Simulation summary

[r2SCAN molecular dynamics] HfO₂, recoiling O atom, m-phase (baddeleyite), a < b < c, β = 99°, 4 hafnium neighbours, supercell of 192 atoms at 0 K, launched ~3° off one bond's line, facing away from that neighbour, 43° from pointing at a bonded neighbour, angle to c 129°, closest approach of the path line 0.9 Å to the O atom 3.7 Å ahead (remark: this method missed its lab check in oxides; from the kinematics of one head-on collision with a free atom): minimum Xe ion energy to give the threshold recoil (for any lasting damage) = 88.3 eV, minimum electron energy to give the threshold recoil (for any lasting damage) = 207 keV